Simulation summary

| Compound | Space group | Theory | Magnetic moment [μB per atom] | experiment |
|---|---|---|---|---|
| orthorhombic LaTiO3 | Pnma | r2SCAN+U | 0.00 | LaTiO3 (phase not stated): saturation moment per atom = 0.0014 μB (4.2 K, weak ferromagnet) |
| EuH2 | Pnma | r²SCAN | 2.33 | - |
| YMoO$_4$ | C2/c, #15 | r2SCAN+U | 0.00 | - |
| SrCo$_2$(PO$_4$)$_2$ | P-1, #2 | r2SCAN+U | 0.00 | - |
| YbAgO$_2$ | R-3m, #166 | r²SCAN | 0.00 | - |
| CuFeCr$_4$Se$_8$ | F-43m, #216 | r²SCAN | 0.50 | - |
| BaCo$_2$V$_2$O$_8$ (barium cobalt vanadate) | I4$_1$/acd, #142 | r2SCAN+U | 0.00 | - |
| kieserite-type FeSO$_4$·H$_2$O | - | r2SCAN+U | 0.00 | - |
| BaMoO3 | P4/mmm | r2SCAN+U | 0.00 | - |
| CsVI3 | P63/mmc | r2SCAN+U+rVV10 | 0.00 | - |
| YCrTeO$_6$ | P-31c, #163 | r2SCAN+U | 0.00 | - |
| BaCaFe4O8 | P-31m | r2SCAN+U | 0.00 | - |